AgInVF6 (space group F-43m) was studied in DFT (r2SCAN), where its theoretical band gap equals 0.00 eV.

Within EV93, C₄H₁₀N₂O₄ (space group P2₁2₁2₁, no. 19) (biaxially strained by -1% in the (001) plane) is found to have a mean electron effective mass of 3.40 electron masses.

Within DFT (PBEsol), Hf2ZnAl (space group Pmmm) is found to have a lowest optical phonon at the zone centre (negative if imaginary) of 87.61 cm⁻¹.

Co5Pb (space group Cmmm) (spins ferromagnetic) was studied in PBEsol+SOC, where its net magnetic moment equals 1.09 μB per atom.

SrHOCl (space group P6₃mc, no. 186) (+2.25% biaxial strain in (112̄0), no Poisson relaxation) was studied in DFT (r2SCAN), where its mean electron effective mass equals 0.42 electron masses.

Within PET-OMat-S (machine-learned potential), Sr₂Pd₄Si₃ (space group I4̄m2, no. 119) (remark: without LO-TO splitting) is found to have a highest zone-center phonon frequency of 354 cm⁻¹.

NbSn2 (space group Fddd) (on the lattice of WSn2) was studied in DFT (PBEsol), where its bulk modulus equals 147 GPa.

Ti₁₀ON (space group P1̄, no. 2) (uniaxial strain ∥ [001]: +2%) was studied in DFT (r2SCAN), where its volume equals 15.1 Å³ per atom.